Simulation summary

- cyclo[CH2CH2CH2CH2CH2CH2CH2CH]* → cyclo[CH2CH2CH2CH2CH2CH2CHCH]* + H* on Al/Cu-terminated θ-CuAl2(101): rev-vdW-DF2 (remark: this method missed its lab check) activation barrier from the adsorbed reactant 1.14 eV
- N2O(ads) → NO(ads) + N(ads) on Ru(0001) at a PF3 precoverage of 2.9 nm⁻², slab area 1.02 × 10⁻¹⁴ cm² per cell: RPBE//rev-vdW-DF2 (remark: the top lies below the separated reactants or products) activation barrier from the adsorbed reactant -0.02 eV, reverse activation barrier from the separately adsorbed products 2.25 eV, energy of the transition state relative to the gas-phase reactant 0.08 eV, energy of the transition state less that on the clean surface, both relative to the gas 0.23 eV
- reaction Al(acac)(CH3)* → Al(acac)* + CH3* on Al/Cu-terminated η2-CuAl(001) (axes b < c < a), acac: acetylacetonate: rev-vdW-DF2 (remark: this method missed its lab check; the barrier may be too low, as DFT didn't follow the whole path; a much lower path may exist) activation barrier from the adsorbed reactant 1.75 eV
- Rh(CH3)(CO)2* → Rh(CO)2* + CH3* on Rh(100): rev-vdW-DF2 (remark: this method missed its lab check) activation barrier from the adsorbed reactant 0.05 eV
- reaction Ir(EtCp)(chd)* → Ir(EtCp)* + chd* on Ir(111) precovered with 5.6 CO per nm², 1.61 nm² cell, chd: 1,3-cyclohexadiene: optB88-vdW//rev-vdW-DF2 (remark: the same calculation in rev-vdW-DF2 missed its lab check on clean surfaces' barriers; the barrier may be too high, as the path starts above the reactants' lowest state; DFT didn't follow the whole path) activation barrier from the adsorbed reactant 1.35 eV
- Si3H8* → SiH3SiHSiH3* + H* over Si-terminated tetragonal MoSi2(112) in the presence of 4.0 N(CH3)2 per nm², slab area 1.24 × 10⁻¹⁴ cm² per cell: r²SCAN+rVV10//rev-vdW-DF2 (remark: the same calculation in rev-vdW-DF2 missed its lab check on clean surfaces' barriers) activation barrier from the adsorbed reactant 1.15 eV, reverse activation barrier from the separately adsorbed products 1.30 eV, energy of the transition state relative to the gas-phase reactant 0.68 eV, energy of the transition state less that on the clean surface, both relative to the gas 0.87 eV
- splitting of an adsorbed CH2C(C)C(C)CH2 molecule into 2 CH2CC adspecies on Al/Ru-terminated RuAl(110): optB88-vdW//rev-vdW-DF2 (remark: the same calculation in rev-vdW-DF2 missed its lab check) activation barrier from the adsorbed reactant 0.95 eV
- the reaction MoOCl4* → MoCl4* + O* on Si-terminated Mo3Si(110) precovered with 5.2 I per nm², 1.35 nm² cell: RPBE//rev-vdW-DF2 (remark: the layer rearranges into a higher form than its reference, and a lower one may exist) activation barrier from the adsorbed reactant 2.05 eV, energy of the transition state relative to the gas-phase reactant 1.58 eV
- the reaction Ni(CH2CHCH2)2* → Ni(CH2CHCH2)* + CH2CHCH2* on Al/Ni-terminated NiAl(110) precovered with 22.4 Ni per nm², 0.94 nm² cell: rev-vdW-DF2 (remark: this method missed its lab check on clean surfaces' barriers; the surface itself rearranges; the layer rearranges into a higher form than its reference, and a lower one may exist; an adsorbed state may be short-lived; the barrier may be too high, as the path starts above the reactants' lowest state; the saddle has no imaginary mode on a rigid slab; the saddle is mainly another motion than the bond's breaking) activation barrier from the adsorbed reactant 0.41 eV
- ScBr3* → ScBr2* + Br* on Al/Sc-terminated Al3Sc(111) with 5.2 preadsorbed C2H5 per nm², slab area 1.16 × 10⁻¹⁴ cm² per cell: RPBE//rev-vdW-DF2 (remark: the layer rearranges into a higher form than its reference, and a lower one may exist; getting through the layer probably has a higher barrier) activation barrier from the adsorbed reactant 1.83 eV, energy of the transition state relative to the gas-phase reactant 1.53 eV
- CoSi2(110), Co/Si-terminated: cyclo[CH(CH2CH3)CH2CH2CH2CH2]* → cyclo[C(CH2CH3)CH2CH2CH2CH2]* + H*: rev-vdW-DF2 (remark: this method missed its lab check) activation barrier from the adsorbed reactant 1.24 eV, energy of the transition state relative to the gas-phase reactant 0.56 eV
- elementary step CH3CH2CHC* + * → CH3CHCHC* + H* on Pt(111): optB88-vdW//rev-vdW-DF2 (remark: the same calculation in rev-vdW-DF2 missed its lab check) activation barrier from the adsorbed reactant 0.86 eV
- the reaction SiF2* → SiF* + F* on Si/Ti-terminated C54-TiSi2(131) (axes a < b < c): RPBE//rev-vdW-DF2 activation barrier from the adsorbed reactant 0.04 eV, energy of the transition state relative to the gas-phase reactant -1.93 eV
- H abstraction from adsorbed Mo((CH3)3CN)2(N(CH3)2)2, giving Mo(CH3C(CH2)(CH3)N)((CH3)3CN)(N(CH3)2)2* and H*, on Mo(110) at a CH3 precoverage of 5.7 nm⁻², slab area 1.75 × 10⁻¹⁴ cm² per cell: r²SCAN+rVV10//rev-vdW-DF2 (remark: the same calculation in rev-vdW-DF2 missed its lab check on clean surfaces' barriers; getting through the layer probably has a higher barrier) activation barrier from the adsorbed reactant 0.66 eV, energy of the transition state relative to the gas-phase reactant -0.33 eV
- elementary step H2O* → OH* + H* on the Si termination of tetragonal WSi2(112) at 14.5 nm⁻² O precoverage, slab area 1.24 × 10⁻¹⁴ cm² per cell: optB88-vdW//rev-vdW-DF2 (remark: the same calculation in rev-vdW-DF2 missed its lab check on clean surfaces' barriers; the surface itself rearranges; the layer rearranges into a higher form than its reference, and a lower one may exist; the layer has a lower arrangement that the search missed; may include a further rebuilding of the surface; only an estimate, as no saddle converged) activation barrier from the adsorbed reactant 1.58 eV
- the reaction SiH2I2* → SiH2I* + I* on Ni/Si-terminated NiSi(111) precovered with 6.9 Cl per nm², 1.16 nm² cell: RPBE//rev-vdW-DF2 (remark: it may split as it lands; the barrier may be too low, as DFT didn't follow the whole path; the reactant is unbound in this method, so this means little) activation barrier from the adsorbed reactant 2.02 eV
- dissociation of adsorbed CH3O into adsorbed CH3 and O on the Hf/N-terminated HfN(100) surface: optB88-vdW//rev-vdW-DF2 (remark: the same calculation in rev-vdW-DF2 missed its lab check) activation barrier from the adsorbed reactant 1.93 eV
- the reaction SiH3CH3* → CH3* + SiH3* on Ni-terminated δ-Ni2Si(100) (axes b < a < c) precovered with 7.6 CH3 per nm², 1.05 nm² cell: optB88-vdW//rev-vdW-DF2 (remark: the same calculation in rev-vdW-DF2 missed its lab check on clean surfaces' barriers; the layer rearranges into a higher form than its reference, and a lower one may exist; the search may have missed a lower arrangement of the layer; only an estimate, as no saddle converged) activation barrier from the adsorbed reactant 2.50 eV, reverse activation barrier from the separately adsorbed products 1.02 eV, energy of the transition state relative to the gas-phase reactant 2.17 eV
- reaction SiH3N(CH3)2* → N(CH3)2* + SiH3* on Ru/Si-terminated CsCl-type RuSi(110) precovered with 4.1 N(CH3)2 per nm², slab area 0.97 × 10⁻¹⁴ cm² per cell: rev-vdW-DF2 (remark: this method missed its lab check on clean surfaces' barriers; the surface itself rearranges; the layer rearranges into a higher form than its reference, and a lower one may exist; a pose with a barely broken bond is lower; an adsorbed state may be short-lived; the saddle has no imaginary mode on a rigid slab; further bonds break past the saddle) activation barrier from the adsorbed reactant 1.74 eV
- reaction Al(C2H5)3* → Al(C2H5)2* + C2H5* on Al-terminated γ-TiAl(110) precovered with 8.8 CH3 per nm², slab area 1.37 × 10⁻¹⁴ cm² per cell: r²SCAN+rVV10//rev-vdW-DF2 (remark: the same calculation in rev-vdW-DF2 missed its lab check on clean surfaces' barriers; the surface itself rearranges; the layer has a lower arrangement that the search missed; the search may have missed a lower arrangement of the layer; may include a further rebuilding of the surface; the layer is metastable; the slab's lower magnetic state isn't used) activation barrier from the adsorbed reactant 1.29 eV
- SiH3Cl* → SiH2Cl* + H* on Co/Si-terminated CoSi(100) with 4.3 preadsorbed PF3 per nm², slab area 1.17 × 10⁻¹⁴ cm² per cell: optB88-vdW//rev-vdW-DF2 (remark: the same calculation in rev-vdW-DF2 missed its lab check on clean surfaces' barriers; it may split as it lands) activation barrier from the adsorbed reactant 0.15 eV
- reaction Co(tmeda)Cl2* → Co(CH3N(CH3)CH2CHN(CH3)CH3)Cl2* + H* on Co(0001), tmeda: tetramethylethylenediamine: r²SCAN+rVV10//rev-vdW-DF2 (remark: the same calculation in rev-vdW-DF2 missed its lab check; a bond is so stretched that an adsorbate may be little more than its pieces; its magnetic state may differ from rev-vdW-DF2's; the barrier may be far too high, as the path may not begin at the reactant's lowest pose; it probably has a faster way to split; further bonds break past the saddle) activation barrier from the adsorbed reactant 3.34 eV
- SiH3CH3* → CH3* + SiH3* on Br-precovered, Si-terminated NbSi2(10-12) (6.5 Br/nm²), slab area 1.53 × 10⁻¹⁴ cm² per cell: optB88-vdW//rev-vdW-DF2 (remark: the same calculation in rev-vdW-DF2 missed its lab check on clean surfaces' barriers; the surface itself rearranges; an adsorbed state may be short-lived; the layer rearranges into a higher form than its reference, and a lower one may exist) activation barrier from the adsorbed reactant 1.91 eV
- loss of I from adsorbed Al(CH3CH(CH2)CH3)I to the Al-terminated (110) surface of D023 ZrAl3, leaving Al(CH3CH(CH2)CH3)*: r²SCAN+rVV10//rev-vdW-DF2 (remark: the same calculation in rev-vdW-DF2 missed its lab check) activation barrier from the adsorbed reactant 0.03 eV
- O atom transfer from adsorbed HCO to the Si-terminated Mo5Si3(110) surface, leaving CH*: r²SCAN+rVV10//rev-vdW-DF2 (remark: the same calculation in rev-vdW-DF2 missed its lab check) activation barrier from the adsorbed reactant 0.65 eV